Calculated properties

With HSE06, we obtain for the (100) surface of tetragonal Ag2CaGaS4 [I-42m, No. 121] (16.9 Å thick film) (remark: doubtful: it includes the strain energy of another functional's geometry) a surface energy of 0.33 J/m2.

With PBEsol, we obtain for the (010) surface of monoclinic Al2As5B2In [Cm, No. 8] (3.8 Å thick film) a surface energy of 0.58 J/m2.

With SevenNet-l3i5 (machine-learned potential), we obtain for the (100) surface of tetragonal PbSe5Sr4 [I4/m, No. 87] (4.9 Å thick film) a surface energy of 0.46 J/m2.

With HSE06, we obtain for the (100) surface of orthorhombic InNi5 [Cmmm, No. 65] (3.6 Å thick film) (remark: doubtful: it includes the strain energy of another functional's geometry) a surface energy of 1.25 J/m2.